Formula & Space group & System & Theory & Remark & Result \\
\hline
HfZrO4 & P-1 & Mn replacing Zr (MnZr), atomically ordered alloy & r²SCAN & this charge state isn't settled & net atomic charge of Mn from Bader analysis, defect charge state +3 2.02 e \\
Pb2ZrTiO6 & R3m & Mn on Zr's site & r²SCAN & - & net atomic charge of Mn from Bader analysis, defect charge state +3 2.07 e; net atomic charge of Mn from Bader analysis, defect charge state +2 2.06 e; net atomic charge of Mn from Bader analysis, defect charge state 0 1.97 e; net atomic charge of Mn from Bader analysis, defect charge state -1 1.79 e; net atomic charge of Mn from Bader analysis, defect charge state -2 1.53 e \\
Ge4Se3S & P-1 & Mn on Ge's site, an ordered alloy, on the 2i site with 1 S + 2 Se neighbours at a mean 2.53 Å & r²SCAN+rVV10 & - & net atomic charge of Mn from Bader analysis, defect charge state 0 1.15 e \\
MnCl2 (10-14) & - & top Mn atom (originally bonded to 5 Cl) carrying 1 dmpe (dmpe = 1,2-bis(dimethylphosphino)ethane), surface unit cell of 1.58 nm² & r²SCAN+rVV10 & - & atoms-in-molecules (AIM) Bader charge of Mn 1.37 e; total net charge on the ligands (Bader) 0.25 e; Δz of the Mn atom (positive outward) 0.26 angstrom; shortest bond length between the Mn atom and the surface 2.45 angstrom; number of remaining Mn–surface bonds 5 \\